First-principles data

| formula | case | theory | remark | I_IR per cell (in-plane, x + y) [km/mol] |
|---|---|---|---|---|
| α-cristobalite SiO2(101) with 4.9 single silanols per nm² | band of the Hf-Cl stretch of Cl bonded to Hf (2 modes per cell) at the reacting site after the step O-HfCl3* + H2Se → O-HfCl2(SeH)* + HCl (earlier: HfCl4 binds at O-H and loses Cl as HCl), 1.6 nm² cell | GGA-PBEsol | not checked against measurements; the product may have lower forms; less sure, as it couples to atoms that were held; rough, from few k-points | 130 |